First-principles data

According to PBE, Ba1 O3 Ta1 in Pm-3m has a theoretical density of 8.656 g cm⁻³, an average nearest-neighbor distance ⟨d_NN⟩ of 2.234 Å, an a-axis lattice constant of 4.126 Å and a mean distance d_avg of the 6 nearest atoms from the Ta site of 2.063 Å.

According to revPBE, davemaoite (CaSiO3) in Pm-3m has a heat of formation of -2.66 eV per atom. Measurements on CaSiO3 (wollastonite, P-1) find a formation enthalpy of -1630 kJ/mol (298 K).

At the Stillinger-Weber (force field) level, Cd1 Se1 Te1 Zn1 in Pmm2 (biaxially strained by -2% in the (001) plane) shows a minimum optical phonon frequency ω_min at the Γ point (imaginary modes negative) of 97.15 cm⁻¹.

According to r2SCAN, MnP-type NiSi in Pnma has a heat of formation of -0.48 eV per atom. Experiment gives it a formation enthalpy of -85.9 kJ/mol, or -0.445 eV/atom.